First-principles data

We ran PBEsol on HSE06 geometries on P on Si's site next to a vacancy of Si in 3C-SiC (F-43m) (3C polytype, charge 0, spin 3/2, about Cs symmetry, nucleus: P with 4 C at 1.75 to 1.84 Å, part of the defect, 4.91 Å from the atom with the most spin) (remark: the isotropic part lacks core polarization; in a test radical the isotropic part was over 25% off the all-electron value) and found that its A_iso(³¹P) is -11.6 MHz and its b(³¹P) (A∥ = a + 2b) is -0.18 MHz. We ran DD-PBE0 on HSE06 geometries on the complex formed by gallium-site silicon and a vacant gallium site in zinc-blende GaP (F-43m) (charge 0, spin 1, about Cs symmetry, nucleus: P with 3 Ga at 2.33 to 2.35 Å, 3.59 Å from the atom with the most spin) (remark: the isotropic part lacks core polarization) and found that its A_iso(³¹P) is 162 MHz and its b(³¹P) (A∥ = a + 2b) is 24.0 MHz.